DFT results

Q: What does r²SCAN+rVV10 give for the reaction O-H* + Co(iPr-amd)2 → O-Co(iPr-amd)* + HiPr-amd (first ligand exchange; iPr-amd = N,N'-diisopropylacetamidinato) on α-cristobalite SiO$_2$(101) surface with a single-silanol density of 4.9 nm⁻² (1.63 nm² surface cell)?
A: The formed Co-O bond length in the final state (FS) is 1.86 Å.